Simulation summary

compound  case  functional  remark  mean tilt of the tails from the surface normal [degrees]
clean anatase TiO2(101) surface  ordered monolayer of the carboxylic acid C13H26O2 (R-COOH → RCOO* + H*, R = dodecyl, H* on a surface anion), grafting density 3.45 molecules/nm², 2 per simulation cell  rev-vdW-DF2  this kind of calculation missed its lab check; such tilts were far too large  52.5
hydroxyl-covered (0001) plane of α-phase Al2O3 with 15.3 × 10¹⁴ bridging OH groups per cm²  ordered monolayer of the aminosilane C14H16F17NSi (O-H* + R-SiMe2(NMe2) → O-SiMe2R* + HNMe2, R = 1H,1H,2H,2H-perfluorodecyl), grafting density 2.04 molecules/nm², 2 per simulation cell  rev-vdW-DF2  this kind of calculation missed its lab check; such tilts were far too large  53.5
clean copper (111) surface  ordered monolayer of the thiol C6H5F9S (R-SH → RS* + ½ H2, R = 1H,1H,2H,2H-perfluorohexyl), grafting density 3.64 molecules/nm², 2 per simulation cell  rev-vdW-DF2  this kind of calculation missed its lab check; without the metal adatoms that real thiolates bind; such tilts were far too large  35.5
bare TiN(100)  ordered monolayer of the thiol C12H26S (R-SH → RS* + ½ H2, R = dodecyl), 3.2 molecules per nm², 2 per cell  rev-vdW-DF2  this kind of calculation missed its lab check; such tilts were far too large  56.5
(0001)-oriented alpha-quartz SiO2 substrate with 9.7 geminal surface hydroxyls per nm²  ordered monolayer of the silanetriol C12H25F3O3Si (O-H* + R-Si(OH)3 → O-Si(OH)2R* + H2O, R = 12,12,12-trifluorododecyl), grafting density 3.25 molecules/nm², 2 per simulation cell  rev-vdW-DF2  this kind of calculation missed its lab check; such tilts were far too large; the silanes aren't cross-linked  53
HfO2(-111) (monoclinic, clean surface)  ordered monolayer of the thiol C6HF5S (R-SH → RS* + H*, R = pentafluorophenyl, H* on a surface anion), grafting density 3.44 molecules/nm², 3 per simulation cell  rev-vdW-DF2  this kind of calculation missed its lab check; such tilts were far too large  43.3
WO3(001) (monoclinic, clean surface)  ordered monolayer of the carboxylic acid C7H6O2 (R-COOH → RCOO* + H*, R = phenyl, H* on a surface anion), grafting density 3.69 molecules/nm², 2 per simulation cell  rev-vdW-DF2  this kind of calculation missed its lab check; such tilts were far too large; protons moved, so the layer isn't quite the equation's product  40.5
Si(111) with a full monolayer of atomic H in atop positions  ordered monolayer of the alkene C6H12 (Si-H* + R-CH=CH2 → Si-CH2CH2R*, R = butyl), grafting density 3.91 molecules/nm², 2 per simulation cell  rev-vdW-DF2  this kind of calculation missed its lab check; such tilts were far too large  38.5
clean gold (111) surface  ordered monolayer of the phosphonic acid C12H27O3P (R-PO(OH)2 → RPO3* + H2, R = dodecyl), grafting density 3.92 molecules/nm², 2 per simulation cell  rev-vdW-DF2  this kind of calculation missed its lab check; such tilts were far too large; without the herringbone reconstruction  45
clean tungsten (110) surface  ordered monolayer of the thiol C11H22S (R-SH → RS* + ½ H2, R = undec-10-enyl), grafting density 4.04 molecules/nm², 2 per simulation cell  rev-vdW-DF2  this kind of calculation missed its lab check; such tilts were far too large  45
clean molybdenum (110) surface  ordered monolayer of the carboxylic acid C12H24O3 (R-COOH → RCOO* + ½ H2, R = 11-hydroxyundecyl), grafting density 4.09 molecules/nm², 2 per simulation cell  rev-vdW-DF2  this kind of calculation missed its lab check; such tilts were far too large; a carboxylate has bent over, and binds through its carbon too  46.5
clean ruthenium (0001) surface  ordered monolayer of the phosphonic acid C12H11O3P (R-PO(OH)2 → RPO3H* + ½ H2, R = biphenyl-4-yl), grafting density 3.97 molecules/nm², 2 per simulation cell  rev-vdW-DF2  this kind of calculation missed its lab check; such tilts were far too large  12.5